Computed values

Hf4NbMoC6 [C2/m]; HSE06 hybrid DFT; near-Fermi-level density of states (DOS, window half-width ≈ 0.4 eV) 0.204 states/eV per atom
Ag2Cu2BiSb [P-4m2, tetragonal]; r2SCAN-L; near-Fermi-level density of states (DOS, window half-width ≈ 0.4 eV) 0.381 states/eV per atom; alloy formation enthalpy from the F-43m parent compounds AgCuSb and AgCuBi -0.424 meV per atom